Compound, Symmetry, System, Theory, Remark, Result
OH-terminated α-cristobalite SiO2(101) bearing 4.9 single Si–OH groups per square nanometer, -, "C atom (in C7H9Mn; bonded to 2 H and 2 C) of the adsorbed product of the step O-H* + Mn(EtCp)2 → O-Mn(EtCp)* + EtCpH, areal coverage of 0.61 per square nanometer", HSE06 ΔSCF on r2SCAN+rVV10 geometries, not checked against measurements; the free molecule's spin state is unsure; the product may have lower forms, ΔBE(C 1s) vs. gas-phase CH4 (reference C bonded to 4 H) -0.76 eV
h-BN, P63/mmc, "Al_B-B_N, at the measured lattice, charge +3, spin 1/2, about Cs symmetry, nucleus: N with 4 B at 1.54 to 1.57 Å, 1.57 Å from the atom with the most spin", DD-PBE0 on HSE06 geometries, -, isotropic part of the nitrogen-14 hyperfine tensor 4.57 MHz; dipolar hyperfine coupling T of ¹⁴N (A∥ = A_iso + 2T) 1.68 MHz; quadrupolar coupling constant C_Q for nitrogen-14 1.07 MHz; net spin within the atom's Voronoi cell 0.023 electrons
interstitial O near the interface of amorphous Al2O3 on monolayer MoS2, -, "0.2 Å into the monolayer MoS2 from interface 1, bonded to 1 S at charge 0, bonded to 1 Al + 1 S at charge -2", TASK, one site in one model; one charge is only metastable; includes a wider rearrangement of the stack; the defect moves or rebonds away from this site; not converged with the cell's size; the same calculation in HSE06 missed its lab check, (0/-2) charge transition level above the VBM of monolayer MoS2 2.30 eV
"indium gallium oxide (amorphous, 1 In per 2 Ga)", -, "Ga atom (bonded to 5 O; 2.34 Å from the defect) at interstitial H (charge +1; as a hydroxyl; nearest metals Ga at 2.3 Å, Ga at 2.4 Å, In at 2.5 Å, Ga at 3.0 Å and In at 3.0 Å)", HSE06 on r2SCAN geometries, such values missed their lab check; a learned potential made the glass, ⁷¹Ga NMR quadrupolar coupling parameter C_Q 15.9 MHz
amorphous In-Ga oxide (In:Ga = 1:5), -, "Ga atom (neighbours O at 1.79, 1.83, 1.84 and 1.86 Å; nearest metal Ga at 2.71 Å; 2.2 Å from the defect) at an O vacancy (charge +2; the missing O was bonded to 1 In and 2 Ga; nearest metals Ga at 2.2 Å, Ga at 2.4 Å, Ga at 2.8 Å, Ga at 2.8 Å and In at 2.9 Å)", r2SCAN, "not checked against measurements; a learned potential made the glass; without the cell's charged background, about 0.2 eV higher per unit of positive charge; with the core hole its sign may differ", "ΔE_B(Ga 1s, initial state) with respect to the pristine-film Ga average 0.12 eV; initial-state gallium 1s core-electron binding energy minus that of the same atom without the defect 0.61 eV"
monoclinic ZrO2, P21/c, "As_O, O sublattice position coordinated by 3 Zr atoms, mean separation 2.09 Å, total spin magnetization 1 μB (charge state 0), 0 μB (charge state -1)", HSE06, it has rearranged away from the named sites; one charge is never the lowest (negative U); the host also self-traps holes; such values missed their lab check, "PL FWHM (0 K, hole capture, initial charge -1) 0.49 eV"
one Sb atom filling a single Ti vacancy 1.1 Å beneath the Si/Ti-terminated (0001) facet of Ti5Si3, -, relaxed Sb position: off-site, RPBE on rescaled rev-vdW-DF2 geometries, "the same calculation in rev-vdW-DF2 missed its lab check on pure metals; not fully relaxed; metastable, as a structure with a displaced host atom lies over 1 eV lower", "substitutional incorporation energy (Sb source: gaseous SbH3 minus 3/2 H2, Ti sink: crystalline Ti) 0.57 eV; energy change on moving the impurity to this site from an equivalent site 3.8 Å below the surface -1.59 eV"
aqueous oxidation of the Ge-Ge bond of Ge(OGeH3)2(GeH3)-GeH3 (a cluster model of germanium under its native oxide) by HO2⁻, -, "3 additional explicit water molecules, 1 M etchant, stepwise oxidation", ωB97M-V/SMD//B3LYP-D4, this method missed its lab check, "electronic energy of the reactant complex relative to the isolated reactants -49.6 kJ mol⁻¹; adduct-intermediate electronic energy measured from the reactants at infinite separation -62.4 kJ mol⁻¹; electronic energy of the second transition state relative to the separated reactants (Ge-O forms, Ge-Ge breaks and O-O breaks) 9.9 kJ/mol; ΔE_el(separated reactants → product complex) -434.3 kJ mol⁻¹"
cubic Y2O3, -, "Mn_i, minimum-energy geometry along the jump path", PBEsol, depends on the cell's size; a rival form or path lies close; not checked against measurements, "Ω_rel for q = +3 with E_F at the valence-band maximum 13.4 Å³; relaxation volume (charge state +3, electron reservoir at the CBM) 25.7 Å³"
"IM2 (aqueous Si–Ge cleavage by HF2⁻, Si(OH)3-Ge(GeH3)3 cluster model of SiGe)", -, "3 further explicit waters, etchant at 1 mol/L, associative path; at this point: with the bond broken and a new group on the center", B3LYP-D4/C-PCM, -, silicon–germanium separation along the bond to the leaving group 4.210 Å; Si–F distance to the incoming group 1.611 Å; angle of the new bond relative to the bond to the leaving group 101 °
Al(CH3)2Cl* → Al(CH3)2* + Cl* on Al/Co-terminated CoAl(110) with 6.6 preadsorbed CH3 per nm², -, simulation cell of 0.91 nm² in the surface plane, r2SCAN+rVV10//rev-vdW-DF2, "the same calculation in rev-vdW-DF2 missed its lab check on clean surfaces' barriers; the barrier may be too high, as the path starts above the reactants' lowest state; the saddle has no imaginary mode on a rigid slab; the layer rearranges into a higher form than its reference, and a lower one may exist; the slab's lower magnetic state isn't used; the clean surface's value is doubtful", "ΔE_a,app (covered − clean), with gas-phase reference states 1.80 eV"
ZrSiO4, I41/amd, "N on O's site, net spin 2 μB at charge +3 and 1 μB at charge +2, in a metastable form at charge +2", HSE06 + one-dimensional multiphonon theory, "one charge is never the lowest (negative U); the same atoms are lower as another defect; the repulsion is overstated; such values missed their lab check badly, and real capture can be far faster", "direct MPE hole capture cross section at 300 K (initial charge +2) 5.8e-21 cm²; direct MPE hole capture cross section at 150 K (initial charge +2) 7.4e-23 cm²; direct MPE hole capture cross section at 450 K (initial charge +2) 4.2e-20 cm²; direct multiphonon rate coefficient for hole capture at T = 300 K into the defect with initial charge q = +2 3.5e-14 cm³/s; local Arrhenius activation energy of the cross-section for capturing a hole at charge +2, near 300 K 0.14 eV"
"Ru(0001), with a quarter layer of O in hcp hollows (2×2)", -, "band of the torsion of CH3 bonded to N (3 modes per cell) at the reacting site after the step Hf(NMe2)4 → Hf(NMe2)3* + NMe2*, 1.0 nm² cell", PBEsol, not checked against measurements; the product may have lower forms, out-of-plane IR intensity per cell 4.6 km/mol
wurtzite GaN, P63mc, "F on N's site next to P on N's site, charge +2, Cs symmetry", RPBE at r2SCAN's lattice, -, "mean bond length d_P–Ga from the defect P to its 4 nearest Ga atoms (72-atom host supercell, 1×1×1 k-mesh) 2.204 Å; mean bond length d_F–Ga from the defect F to its 4 nearest Ga atoms (72-atom host supercell, 1×1×1 k-mesh) 2.198 Å"
CO2 on Al-terminated D0₂₃-ZrAl3(110), -, -, rev-vdW-DF2, -, shortest O–Al bond length between adsorbate and surface 1.86 Å; shortest C–Al bond length between adsorbate and surface 2.37 Å; shortest C–Zr bond length between adsorbate and surface 2.47 Å; O–C bond distance in the adsorbate 1.31 Å
clean Pd(111), -, "ordered monolayer of the amine C8H19N (R-NH2 → RNH2*, R = octyl)", r2SCAN+rVV10 on rev-vdW-DF2 geometries, this kind of calculation missed its lab check; r2SCAN+rVV10's magnetism here may be an artefact, "most favourable monolayer density in terms of energy per molecule (of 3.81, 4.36 and 5.09) 3.81 molecules/nm²"